Calculated properties

K3TiCl3F3 (Cmm2)
functional: r2SCAN+U
formation enthalpy: -2.75 eV/atom

K4Cu4Co3S8 (P1)
functional: r2SCAN
formation enthalpy: -0.76 eV/atom

SbSCl9 (R-3m)
functional: r2SCAN+D4
formation enthalpy: -0.67 eV/atom

LiSr2IO6 (C2/m)
functional: r2SCAN
formation enthalpy: -2.03 eV/atom